Calculated properties

Crystal, Space group, Case, Functional, Density of states within about 0.2 eV of the Fermi level [states/eV per atom], Energy relative to the unstrained cell [meV/atom], "Mean in-plane stress, positive in tension [GPa]"
Ta₈Al, I4/mmm, +1% biaxial strain in the (001) plane, r2SCAN+SOC, 1.025, 2.355, 1.858